Computed values

trigonal LaHfBiO6 (space group P312) by r²SCAN (remark: doubtful: two programs disagree under PBEsol) -> mean distance to the nearest neighbour 2.130 Å
trigonal HgZn2SeTe2 (space group P3m1), keeping the PbZn2SeTe2 lattice by r²SCAN -> mean distance to the nearest neighbour 2.698 Å, mean distance from the Hg site to its 4 nearest neighbours 2.852 Å